crystal  symmetry  system  functional  result
YIr3Ga2  P6mm  -  r2SCAN meta-GGA  calculated density 12.99 g cm⁻³; ΔE vs. competing phases 13 meV per atom; atomization energy per atom 5.91 eV atom⁻¹; electronic density of states at the Fermi level N(EF) 0.47 per eV per atom
NaMg4AlP4  C2/m  gap: HSE06, wavelength: 589, thickness: 500  r2SCAN meta-GGA  computed Kane parameter Ep for the transition across the lowest direct bandgap 0.07 eV
Li2NiP2  P4/mbm  -  r2SCAN meta-GGA  magnetization M 0.00 μB per atom
BaAu2GeSe4  P-42_1c  -  r2SCAN+rVV10  conduction-band density of states effective mass 0.45 m_0; smallest principal value of the conduction-band effective mass tensor 0.39 m_0; electron effective mass in the heaviest direction 0.50 m_0; splitting between the lowest and next conduction bands at the conduction band minimum 0.96 eV; hole density-of-states effective mass 7.22 m_0; lowest hole effective mass in any crystal direction 1.19 m_0